{"compound": "ZrO2 in the amorphous state", "system": "reaction Zr-O + H2S → Zr-SH + H-O of one molecule with one Zr-O bond, reacted state of a reactive Zr–O bond of 1.96 Å, one chosen for a low product, attacked Zr bound to 6 O, leaving O bound to 2 Zr, angle 146° to the bond", "method": "r2SCAN+rVV10", "remark": "a learned potential made the glass; other bonds change too", "partial charge of the attacked zirconium from Bader analysis [e]": 2.60, "Bader effective charge of the departing O atom [e]": -1.36, "Bader charge of the sulfur from the molecule [e]": -0.61, "transferred-H Bader charge [e]": 0.64}